r2SCAN+rVV10 on rescaled PBEsol geometries gives the solute element Mo at the (110)-oriented free surface of W (tungsten) [Im-3m, cubic] (stepped (5 4 -1) surface without reconstruction, 11.6 Å terraces, steps parallel to [1-11], one step-edge W replaced by Mo every 8.2 Å along the step) an atomic magnetic moment of molybdenum of 0.0 μB.

PBEsol on r2SCAN geometries gives Mo diffusion by exchange with a vacancy in Au (gold) [Fm-3m, cubic] (substituting for Au, as a complex with a vacant Au site) a μ(Mo) in the lowest-energy state of 1.07 μB.